Computed values

Formula, Space group, Case, Functional, Theoretical largest eigenvalue gap in the neighborhood of the Fermi level [eV], Theoretical occupied-unoccupied gap [eV]
rhombohedral AlInO3, R3c, "substitutional Sn impurity at the Al site, 1 in every 8 substituted", HSE06 hybrid DFT, 3.601, 0.000